Simulation summary

formula & symmetry & functional & result & expt. \\
\hline
Li$_{3}$Fe$_{2}$O$_{5}$ & C2/m & r²SCAN+U & heat of formation -1.87 eV atom⁻¹ & - \\
Mn2Fe2Cu & P4/nmm & r2SCAN & magnetic moment 0.00 μB/atom & - \\
PbF2 & P-62m & PBE & crystallographic density D$_{x}$ 8.38 g/cm^3; formation energy ΔE$_{cp}$ relative to the most competing phases 47 meV per atom; atomization energy per atom 4.08 eV atom⁻¹ & PbF2 (phase not stated): density = 8.24 g/cm³ (293 K, one of two values), cohesive energy = 244.2 kcal/mol \\
Cs$_{2}$NaYCl$_{6}$ & Fm$\bar{3}$m & r²SCAN+rVV10 & crystallographic density D$_{x}$ 3.25 g/cm^3; formation energy ΔE$_{cp}$ relative to the most competing phases -30 meV per atom; atomization energy per atom 4.03 eV atom⁻¹ & - \\
BeAl2VO6 & Pna21 & r²SCAN+U & mean atomic volume 8.7 A^3/atom & - \\
KBrO$_{3}$ & R3m & PBE & crystallographic density D$_{x}$ 2.96 g/cm^3; formation energy ΔE$_{cp}$ relative to the most competing phases 87 meV per atom; atomization energy per atom 2.95 eV atom⁻¹ & density = 3.27 g/cm³ \\
PdPt3Se4 & Cmmm & r²SCAN+rVV10 & crystallographic density D$_{x}$ 9.77 g/cm^3; formation energy ΔE$_{cp}$ relative to the most competing phases 51 meV per atom; atomization energy per atom 4.53 eV atom⁻¹ & - \\
Li$_{2}$NpAs$_{2}$ & I4/mmm & PBE & mean atomic volume 18.3 A^3/atom & - \\
Eu$_{2}$Si$_{2}$O$_{7}$ & C2/m & r2SCAN & heat of formation -3.15 eV atom⁻¹ & - \\
Bi$_{2}$OSe$_{2}$ & Pnma & r2SCAN & heat of formation -0.71 eV atom⁻¹ & - \\
Rb$_{3}$SbTe$_{4}$ & I$\bar{4}$3m & r²SCAN+rVV10 & heat of formation -0.81 eV atom⁻¹ & - \\
TiTeI & C2/m & HSE06 & magnetic moment 0.33 μB/atom & - \\